First-principles data

When a neutral vacant Al site (site 3 of 3) in Al5In2Sb7 (I-4m2) (28-atom cell, from the pure elements) is calculated with HSE (remark: doubtful: it includes the strain energy of another functional's geometry), the energy of formation is 3.21 eV. When a neutral La-on-Au antisite (12-fold site) in Au9LaZn3 (P-1) (26-atom cell, from the pure elements) is calculated with HSE (remark: doubtful: it includes the strain energy of another functional's geometry), the energy of formation is 0.03 eV.